First-principles data

* AgGaTe2 in I-42d, N on Te's site, in the growth that favours it most: r²SCAN+rVV10 with HSE06 band edges charge-state 0 formation energy (EF at the VB maximum) 2.91 eV, charge-state -1 formation energy (EF at the VB maximum) 2.94 eV
* Sr2ZnO3 in No. 62, Zn vacancy defect, under the most favorable growth conditions for the defect: r²SCAN with HSE06 band edges (remark: further charges may be stable) charge-state -2 formation energy (EF at the VB maximum) 4.88 eV
* In3AsSe6 in P-1, In on As's site, in the growth that favours it most: r²SCAN+rVV10 with HSE06 band edges (remark: further charges may be stable) charge-state 0 formation energy (EF at the VB maximum) 0.19 eV, charge-state -1 formation energy (EF at the VB maximum) 1.82 eV, charge-state -2 formation energy (EF at the VB maximum) 3.34 eV
* Bi3GaS6 in No. 36, H interstitial, under the most favorable growth conditions for the defect: r²SCAN+rVV10 with HSE06 band edges charge-state +1 formation energy (EF at the VB maximum) -0.46 eV, charge-state -1 formation energy (EF at the VB maximum) 2.83 eV
* pyrite-type RuTe2, Ru vacancy defect, under the most favorable growth conditions for the defect: r²SCAN with HSE06 band edges (remark: further charges may be stable) charge-state +2 formation energy (EF at the VB maximum) 0.17 eV, charge-state +1 formation energy (EF at the VB maximum) 0.65 eV, charge-state 0 formation energy (EF at the VB maximum) 1.35 eV, charge-state -1 formation energy (EF at the VB maximum) 2.29 eV, charge-state -2 formation energy (EF at the VB maximum) 3.26 eV
* Ga4Sb3As in P-43m, Dy on Ga's site, in the growth that favours it most: r²SCAN+rVV10 with HSE06 band edges charge-state +1 formation energy (EF at the VB maximum) 3.02 eV, charge-state 0 formation energy (EF at the VB maximum) 2.70 eV, charge-state -1 formation energy (EF at the VB maximum) 4.01 eV
* BiSb7Te12 in No. 12, Te self-interstitial, under the most favorable growth conditions for the defect: r²SCAN+rVV10 with HSE06 band edges (remark: further charges may be stable) charge-state 0 formation energy (EF at the VB maximum) 1.90 eV, charge-state -1 formation energy (EF at the VB maximum) 2.81 eV, charge-state -2 formation energy (EF at the VB maximum) 3.05 eV
* tetragonal YNbO4 in I41/a, Ho on Y's site, in the growth that favours it most: r²SCAN with HSE06 band edges (remark: further charges may be stable) charge-state 0 formation energy (EF at the VB maximum) 0.14 eV